Calculated properties

With r2SCAN+rVV10, we obtain for Ag3SnTe4 in I-42m an avg. Bader charge (Ag) of 0.13 e, an avg. Bader charge (Sn) of 0.79 e and an avg. Bader charge (Te) of -0.29 e.

Calculations on hexagonal Y3Zr4 in P6_3/m, no. 176 with DFT-r2SCAN yield an avg. Bader charge (Y) of 1.01 e and an avg. Bader charge (Zr) of -0.76 e.